Computed values

| compound | space group | system | theory | remark | result | lab value |
|---|---|---|---|---|---|---|
| CsCl-type RhMn | - | - | DFT-PBEsol | - | mean density of states in a window of roughly ±0.4 eV centred on EF 0.785 states/eV per atom; degree of spin polarisation around EF 70.13 %; maximum spin magnetic moment on a single atom 3.432 Bohr magnetons | RhMn (tetragonal CuAu (L1_0) type, P4/mmm): ordered moment 2.3 μB (for Mn, 77 K, neutron diffraction) |
| Pd₉MoTa₂ | P4/mmm, no. 123 | +3.6% biaxial strain in the (001) plane, other dimensions held | DFT-PBEsol | - | mean density of states in a window of roughly ±0.4 eV centred on EF 0.892 states/eV per atom; degree of spin polarisation around EF 31.89 %; average of the two in-plane principal stresses (tension taken as positive) 14.01 GPa | - |
| CoGe₄ | P3₁21, no. 152 | on the lattice of RuGe4 | DFT-PBEsol | - | mean density of states in a window of roughly ±0.4 eV centred on EF 0.311 states/eV per atom; shear modulus (VRH average) 49.39 GPa; isotropic Young's modulus in the Voigt–Reuss–Hill (VRH) scheme 120.5 GPa; elastic tensor component C11 136.5 GPa; elastic tensor component C12 44.73 GPa; elastic tensor component C13 30.70 GPa | - |
| URe2 | Cmcm | +2% biaxial strain in the (001) plane | DFT-r2SCAN | - | mean density of states in a window of roughly ±0.4 eV centred on EF 1.526 states/eV per atom; strain energy per atom 13.04 meV per atom; average of the two in-plane principal stresses (tension taken as positive) 5.589 GPa | - |
| Ti5Cu6Al | Immm | +0.8% biaxial strain in the (010) plane | DFT-PBEsol | - | mean density of states in a window of roughly ±0.4 eV centred on EF 0.933 states/eV per atom; degree of spin polarisation around EF 8.09 %; maximum spin magnetic moment on a single atom 0.749 Bohr magnetons; strain energy per atom 0.567 meV per atom; average of the two in-plane principal stresses (tension taken as positive) 0.873 GPa | - |
| TaTi3Co12 | Immm | at 3 GPa | DFT-r2SCAN | doubtful | mean density of states in a window of roughly ±0.4 eV centred on EF 0.801 states/eV per atom; degree of spin polarisation around EF -66.59 %; maximum spin magnetic moment on a single atom 1.553 Bohr magnetons | - |
| V₃C | Pnma, no. 62 | - | HISS | - | mean density of states in a window of roughly ±0.4 eV centred on EF 0.458 states/eV per atom | - |
| Zr6GeSb2 | P-62m | P-62m order with 50% unlike pairs | DFT-r2SCAN | - | mean density of states in a window of roughly ±0.4 eV centred on EF 0.544 states/eV per atom | - |
| Ge₅Si₁₀C | P3m1, no. 156 | - | GFN1-xTB (tight binding) | - | mean density of states in a window of roughly ±0.4 eV centred on EF 0.153 states/eV per atom | - |
| Mg₂Ge₃ZnS₆ | P2/m, no. 10 | at 9 GPa | DFT-r2SCAN | - | mean density of states in a window of roughly ±0.4 eV centred on EF 0.051 states/eV per atom | - |
| ordered Hf₀.₅Zr₀.₅SnAs | Pmma, no. 51 | - | DFT-r2SCAN | - | mean density of states in a window of roughly ±0.4 eV centred on EF 0.409 states/eV per atom; energy per atom referenced to the P4mm atomic arrangement -0.656 meV per atom | - |
| MgLu2B6 | P6/mmm | P6/mmm order with 33% unlike pairs | r²SCAN+SOC | - | mean density of states in a window of roughly ±0.4 eV centred on EF 0.192 states/eV per atom | - |
| Ag12Sn2BiAs | I4/mmm | - | DFT-PBEsol | - | mean density of states in a window of roughly ±0.4 eV centred on EF 0.282 states/eV per atom | - |
| Pt₃Fe₈Ni | P2/m, no. 10 | - | DFT-PBEsol | - | mean density of states in a window of roughly ±0.4 eV centred on EF 1.079 states/eV per atom; degree of spin polarisation around EF -23.34 %; shear modulus (VRH average) 75.10 GPa; isotropic Young's modulus in the Voigt–Reuss–Hill (VRH) scheme 199.7 GPa; maximum spin magnetic moment on a single atom 2.724 Bohr magnetons; polycrystalline Poisson's ratio ν (Hill average) 0.329 | - |
| Zr₂₇O₄₉ | P3m1, no. 156 | -0.8% biaxial strain in the (11-20) plane | DFT-PBEsol | doubtful: this method may have relaxed the cell to another structure than the given one | mean density of states in a window of roughly ±0.4 eV centred on EF 0.166 states/eV per atom | - |
| Mo₂NbZrS₈ | P6̄m2, no. 187 | - | MS-B86bl | - | mean density of states in a window of roughly ±0.4 eV centred on EF 0.299 states/eV per atom | - |
| LuBaP₂O₈ | P3̄m1, no. 164 | -1% biaxial strain in the (0001) plane | r²SCAN+D4 | - | mean density of states in a window of roughly ±0.4 eV centred on EF 0.763 states/eV per atom; strain energy per atom 1.479 meV per atom; average of the two in-plane principal stresses (tension taken as positive) -1.602 GPa | - |
| Sn5Te6 | R-3m | - | SCAN | - | mean density of states in a window of roughly ±0.4 eV centred on EF 0.430 states/eV per atom | - |
| MoV₁₁ | Immm, no. 71 | - | DFT-HSE06 | - | mean density of states in a window of roughly ±0.4 eV centred on EF 1.183 states/eV per atom | - |
| SnGe4Pb7 | P3m1 | - | TASK | - | mean density of states in a window of roughly ±0.4 eV centred on EF 0.486 states/eV per atom | - |
| InZn₂Au₈ | C2/m, no. 12 | - | DFT-HSE06 | - | mean density of states in a window of roughly ±0.4 eV centred on EF 0.235 states/eV per atom | - |
| Mn3Pd7 | C2/m | spins alternating (010) planes | DFT-PBEsol | - | mean density of states in a window of roughly ±0.4 eV centred on EF 0.770 states/eV per atom; maximum spin magnetic moment on a single atom 3.834 Bohr magnetons | - |
| Mo₃Ti₅C₂N₂ | C2, no. 5 | +4.5% shear strain between [100] and [010] | DFT-PBEsol | - | mean density of states in a window of roughly ±0.4 eV centred on EF 0.637 states/eV per atom; strain energy per atom 7.673 meV per atom; shear stress component 4.499 GPa | - |
| ordered Zr₀.₅Ti₀.₅Hf₂TaGe₂ | Pmm2, no. 25 | - | DFT-PBEsol | - | mean density of states in a window of roughly ±0.4 eV centred on EF 0.671 states/eV per atom | - |
| ordered TaSe₀.₂₅S₂.₇₅ | Pm, no. 6 | +2% biaxial strain in the (010) plane | rev-vdW-DF2 | - | mean density of states in a window of roughly ±0.4 eV centred on EF 0.210 states/eV per atom; strain energy per atom 4.943 meV per atom; average of the two in-plane principal stresses (tension taken as positive) 1.945 GPa | - |
| TaNbVWTe8 | Cm | - | DFT (LDA) | - | mean density of states in a window of roughly ±0.4 eV centred on EF 0.618 states/eV per atom; degree of spin polarisation around EF -3.64 %; maximum spin magnetic moment on a single atom 1.053 Bohr magnetons | - |
| CuPt₁₂Ti₃ | P4/mmm, no. 123 | - | DFT-r2SCAN | - | mean density of states in a window of roughly ±0.4 eV centred on EF 0.561 states/eV per atom; shear modulus (VRH average) 103.3 GPa; isotropic Young's modulus in the Voigt–Reuss–Hill (VRH) scheme 272.6 GPa; elastic tensor component C11 359.6 GPa; elastic tensor component C12 197.9 GPa; elastic tensor component C13 200.9 GPa | - |
| TaZrHfO₆ | I4mm, no. 107 | - | DFT-PBEsol | - | mean density of states in a window of roughly ±0.4 eV centred on EF 0.451 states/eV per atom | - |
| RhCoNb₆ | P4̄m2, no. 115 | - | optPBE-vdW | - | mean density of states in a window of roughly ±0.4 eV centred on EF 1.008 states/eV per atom | - |
| Mo₆Fe₇ | R3̄m, no. 166 | - | DFT-r2SCAN | - | mean density of states in a window of roughly ±0.4 eV centred on EF 0.936 states/eV per atom; degree of spin polarisation around EF -2.90 %; maximum spin magnetic moment on a single atom 2.420 Bohr magnetons | - |
| Al₅IrCoTa | P2, no. 3 | P2 order | DFT-PBEsol | - | mean density of states in a window of roughly ±0.4 eV centred on EF 0.525 states/eV per atom; energy per atom referenced to the Pmm2 atomic arrangement 41.78 meV per atom | - |
| CuGdMg₂ | I4/mmm, no. 139 | - | LDA+U | - | mean density of states in a window of roughly ±0.4 eV centred on EF 0.470 states/eV per atom; maximum spin magnetic moment on a single atom 7.034 Bohr magnetons | - |